Simulation summary

C<sub>3</sub>N<sub>4</sub>OTi<sub>8</sub> (R-3m); r2SCAN; real part of the dielectric function at 633 nm: -2.5; imaginary part of the dielectric constant at a wavelength of 633 nm: 6.3
LaS<sub>4</sub>Sc<sub>2</sub>Y (P2/m); r2SCAN; real part of the dielectric function at 633 nm: -5.2; imaginary part of the dielectric constant at a wavelength of 633 nm: 2.3
MgPrRh (Pnma); r2SCAN; real part of the dielectric function at 633 nm: 2.2; imaginary part of the dielectric constant at a wavelength of 633 nm: 22
As<sub>2</sub>GeTe<sub>3</sub>Y<sub>6</sub> (C2/m); r2SCAN+rVV10; real part of the dielectric function at 633 nm: 7.2; imaginary part of the dielectric constant at a wavelength of 633 nm: 7.0
Pt<sub>2</sub>Rh<sub>2</sub>Ru (Immm); r2SCAN; real part of the dielectric function at 633 nm: -33; imaginary part of the dielectric constant at a wavelength of 633 nm: 31
AgAu5Ge (P4/mmm); r2SCAN; real part of the dielectric function at 633 nm: -16; imaginary part of the dielectric constant at a wavelength of 633 nm: 12
Ni<sub>12</sub>Si<sub>3</sub>Ta (P4/mmm); r2SCAN; real part of the dielectric function at 633 nm: -8.8; imaginary part of the dielectric constant at a wavelength of 633 nm: 34
BiSn<sub>4</sub> (R-3m); r2SCAN+rVV10; real part of the dielectric function at 633 nm: -34; imaginary part of the dielectric constant at a wavelength of 633 nm: 28
Al<sub>2</sub>GeY<sub>2</sub> (Cmcm); r2SCAN; real part of the dielectric function at 633 nm: 7.8; imaginary part of the dielectric constant at a wavelength of 633 nm: 16
Ca<sub>5</sub>Zn (P4/mmm); r2SCAN; real part of the dielectric function at 633 nm: -9.3; imaginary part of the dielectric constant at a wavelength of 633 nm: 4.6
CoGaLa<sub>2</sub>Sb (P4/mmm); r2SCAN+rVV10; real part of the dielectric function at 633 nm: 5.3; imaginary part of the dielectric constant at a wavelength of 633 nm: 18
GeMgSr (P-62m); r2SCAN; real part of the dielectric function at 633 nm: 6.0; imaginary part of the dielectric constant at a wavelength of 633 nm: 35
Y4MgRu2Ag (R-3m); r2SCAN; real part of the dielectric function at 633 nm: 0.04; imaginary part of the dielectric constant at a wavelength of 633 nm: 15
AsGaTi<sub>4</sub> (P4/mcc); r2SCAN; real part of the dielectric function at 633 nm: 0.55; imaginary part of the dielectric constant at a wavelength of 633 nm: 23
Au<sub>3</sub>InSr<sub>4</sub> (Pmm2); r2SCAN; real part of the dielectric function at 633 nm: -5.8; imaginary part of the dielectric constant at a wavelength of 633 nm: 7.5
AsCoCu (P4/nmm); r2SCAN; real part of the dielectric function at 633 nm: 0.10; imaginary part of the dielectric constant at a wavelength of 633 nm: 15
Sr2PbGe2 (Cmmm); r2SCAN; real part of the dielectric function at 633 nm: 1.3; imaginary part of the dielectric constant at a wavelength of 633 nm: 12
MoRu<sub>2</sub>V<sub>5</sub> (I4/mmm); r2SCAN; real part of the dielectric function at 633 nm: -1.7; imaginary part of the dielectric constant at a wavelength of 633 nm: 36
Co<sub>4</sub>Ga<sub>5</sub>Zn (P4/mmm); r2SCAN; real part of the dielectric function at 633 nm: 1.8; imaginary part of the dielectric constant at a wavelength of 633 nm: 23
Ca2Y3Pt2 (C2/m); r2SCAN; real part of the dielectric function at 633 nm: -5.9; imaginary part of the dielectric constant at a wavelength of 633 nm: 15
PSeY<sub>2</sub> (I4<sub>1</sub>/amd); r2SCAN; real part of the dielectric function at 633 nm: 1.8; imaginary part of the dielectric constant at a wavelength of 633 nm: 1.0
B<sub>3</sub>C<sub>2</sub>La<sub>2</sub> (P2/m); r2SCAN; real part of the dielectric function at 633 nm: 0.48; imaginary part of the dielectric constant at a wavelength of 633 nm: 13
Ca2InGa3Al4 (P-4m2); r2SCAN; real part of the dielectric function at 633 nm: 5.4; imaginary part of the dielectric constant at a wavelength of 633 nm: 33
B<sub>6</sub>Co<sub>21</sub>U<sub>2</sub> (Fm-3m); r2SCAN; real part of the dielectric function at 633 nm: -2.7; imaginary part of the dielectric constant at a wavelength of 633 nm: 28